DFT results

1. CoNiAgCuSn4 [#6], 2 + 2 superlattice: PET-OMat-S (machine-learned potential) formation energy from the elements -0.1 eV per atom
2. Ta2Nb2C2TeS [#25], 1 + 1 superlattice: PBE formation energy from the elements -0.3 eV per atom